First-principles data

According to AM05, ordered SnS0.75Te0.25 (Amm2, No. 38) (biaxially strained by -0.8% in the (100) plane) has a strain energy per atom of 0.875 meV/atom and a mean in-plane normal stress in the tension-positive convention of -0.692 GPa.
At the DFT (PBEsol) level, the strontium lanthanum tin oxide SrLa2SnO6 (R3, No. 146) (biaxially strained by -1% in the (0001) plane) shows a strain energy per atom of 2.329 meV/atom and a mean in-plane normal stress in the tension-positive convention of -2.282 GPa.
According to DFT (PBEsol), KBe2BO3F2 (R-3c, No. 167) (+2.25% shear, axes [11-20] and [0001]) has a strain energy per atom of 0.367 meV/atom and a shear stress τ of 0.443 GPa.
At the N12 level, SnGe2C3Si2 (P1, No. 1) (+2.4% (001) biaxial strain, out-of-plane dimension fixed) shows a strain energy per atom of 15.51 meV/atom and a mean in-plane normal stress in the tension-positive convention of 7.250 GPa.
According to DFT (PBEsol), the indium gallium aluminum antimonide InGaAl3Sb5 (R3m, No. 160) (biaxially strained by +1.5% in the (0001) plane) has a strain energy per atom of 4.636 meV/atom and a mean in-plane normal stress in the tension-positive convention of 1.580 GPa.
At the DFT (r2SCAN) level, the Ni-In compound Ni2In3 (P-3m1, No. 164) (+2.4% uniaxial deformation along [0001]) (remark: doubtful) shows a strain energy per atom of 5.219 meV/atom.
According to PET-OMat-S (machine-learned potential), the lutetium scandium hafnium nitride Lu3ScHfN4 (Cm, No. 8) (+1.5% shear, axes [010] and [100]) has a strain energy per atom of 1.124 meV/atom and a shear stress τ of 1.672 GPa.
At the PET-OMat-S (machine-learned potential) level, the lead strontium telluride Pb4SrTe5 (R-3m, No. 166) (+1.6% (0001) biaxial strain, out-of-plane dimension fixed) shows a strain energy per atom of 4.497 meV/atom and a mean in-plane normal stress in the tension-positive convention of 1.194 GPa.
According to MACE-MPA-0 (machine-learned potential), Ga2Se2Te (I41md) (+1.5% biaxial strain in the (001) plane) has a strain energy per atom of 2.210 meV/atom and a mean in-plane normal stress in the tension-positive convention of 0.769 GPa.
According to DFT (r2SCAN), tetragonal zirconia (+1.5% shear, axes [001] and [110]) has a strain energy per atom of 0.256 meV/atom and a shear stress τ of 0.448 GPa.
According to PET-OMat-S+D3(BJ) (machine-learned potential), gallium oxide (Ga2O3) (Pnma, No. 62) (+2.25% strain along the [100] axis, no transverse cell relaxation) has a strain energy per atom of 4.807 meV/atom and a uniaxial stress σ (positive in tension) of 5.742 GPa.
At the GFN1-xTB (tight binding) level, ordered In0.4Ga0.6P (Imm2, No. 44) (biaxially strained by +1.6% in the (100) plane) shows a strain energy per atom of 5.206 meV/atom and a mean in-plane normal stress in the tension-positive convention of 2.195 GPa.
At the DFT (r2SCAN) level, antiperovskite Ba3SnO (Pm-3m, No. 221) (+3.6% (110) biaxial strain, out-of-plane dimension fixed) shows a strain energy per atom of 23.37 meV/atom and a mean in-plane normal stress in the tension-positive convention of 2.983 GPa.
According to CHGNet 0.3.0 (machine-learned potential), SrRuFeO6 (P-31c) (-4.5% biaxial strain in the (0001) plane) has a strain energy per atom of 21.12 meV/atom and a mean in-plane normal stress in the tension-positive convention of -5.827 GPa.
At the SevenNet-l3i5 (machine-learned potential) level, MoRu2Al6 (Fmmm) (+0.5% biaxial strain in the (001) plane) shows a strain energy per atom of 0.398 meV/atom and a mean in-plane normal stress in the tension-positive convention of 0.922 GPa.
At the PET-OMAD-S+D3(BJ) (machine-learned potential) level, In5GaSb5As (P3m1) (-0.75% biaxial strain in the (0001) plane) shows a strain energy per atom of 1.012 meV/atom and a mean in-plane normal stress in the tension-positive convention of -0.697 GPa.